An ordered monolayer of the alcohol C12H26O (R-OH → RO* + ½ H2, R = dodecyl) on adsorbate-free Cu(111) surface was studied in r2SCAN+rVV10 on rev-vdW-DF2 geometries (remark: not checked against measurements; a small difference, which magnifies errors), where its reaction energy per added molecule (on going from 3.64 to 4.55 per nm², negative if favourable) equals -1.2 eV and its reaction energy per added molecule (on going from 4.55 to 5.21 per nm², negative if favourable) equals -0.7 eV.